Simulation summary

At the PBE level, Ge₇Si₅ (Cm) shows an E_form of 0.02 eV atom⁻¹. At the PET-MAD-S 1.6 (machine-learned potential) level, Au₃In₃N₂As₂ (P4mm) shows an E_form of 0.49 eV atom⁻¹. At the PBE level, Mo₂Ni₃Ag₃ (Pm) (remark: doubtful: it includes the strain energy of another functional's geometry) shows an E_form of 0.41 eV atom⁻¹. According to PBE, LiTmLa₂Ni₃ (Cmcm) has an E_form of -0.28 eV atom⁻¹. At the PBE level, VMo4Si3 (I4/mcm) shows an E_form of -0.47 eV atom⁻¹. At the PBE+U level, GdNiGe (Pnma) shows an E_form of -0.73 eV atom⁻¹. At the PBEsol level, HfWO₅ (I4mm) (remark: doubtful: it includes the strain energy of another functional's geometry) shows an E_form of -2.60 eV atom⁻¹. According to SevenNet-l3i5 (machine-learned potential), Ba₂TiZrO₆ (P4/mmm) has an E_form of -3.15 eV atom⁻¹.